(0 0 1) Sr$_{3}$MgGe$_{2}$O$_{8}$ surface in C2/c by r2SCAN (remark: may be polar) -> surface energy 2.0 J/m²
Sc$_{3}$SbTe$_{3}$ in I4$_{1}$32 by r2SCAN -> shear modulus 31 GPa, Young's modulus 75 GPa
SrPd$_{3}$O$_{6}$ in Cmmm by r2SCAN -> density 6.89 g/cm³, energy above competing phases -2 meV/atom, cohesive energy 4.21 eV/atom
(1 0 3) Sc$_{2}$Zr$_{3}$N$_{4}$ surface in C2/m by r2SCAN -> surface energy 1.6 J/m²
GeSb4Se8 in F-43m by r²SCAN+rVV10 -> shear modulus 6 GPa, Young's modulus 17 GPa
Gd$_{7}$Ir$_{2}$Te$_{2}$ in Imm2 by r²SCAN+rVV10 -> density 9.59 g/cm³, energy above competing phases -1 meV/atom, cohesive energy 5.54 eV/atom, states at Fermi level 0.59 per eV per atom
(2 1 3) AgZn$_{2}$AlO$_{4}$ surface in I$\bar{4}$2m by r2SCAN (remark: may be polar) -> surface energy 1.2 J/m²
LiMoO$_{2}$ in P$\bar{1}$ by r2SCAN -> net magnetic moment 0.0 μB per atom
ScMo in Pm$\bar{3}$m by LDA -> repulsion by spin fluctuations μₛ 0.88
(1 0 0) Tl$_{2}$GeSe$_{3}$ surface in P$\bar{1}$ by r2SCAN (remark: on (100), C next to Ge, H to Se) -> energy of CH4's fragments side by side in r2SCAN 1.33 eV
DyCuBi$_{2}$ in P4/nmm by r2SCAN -> density 10.93 g/cm³, energy above competing phases 87 meV/atom, states at Fermi level 0.29 per eV per atom
(1 0 3) Ca$_{3}$YPt$_{4}$ surface in I4/mmm by r2SCAN -> work function 2.9 eV
CoSi$_{3}$P$_{3}$ in P2$_{1}$ by r²SCAN+rVV10 -> density 3.68 g/cm³, energy above competing phases -19 meV/atom, cohesive energy 4.64 eV/atom
Mg$_{4}$VO$_{5}$ in I4/m by r²SCAN+rVV10 -> mean electron effective mass 0.39 electron masses
(2 1 1) UCoGe surface in Pnma by r2SCAN -> work function 3.6 eV
Rb$_{2}$Pb$_{2}$Te$_{3}$ in C2/c by r²SCAN+rVV10 -> density 5.65 g/cm³, energy above competing phases 6 meV/atom, cohesive energy 2.98 eV/atom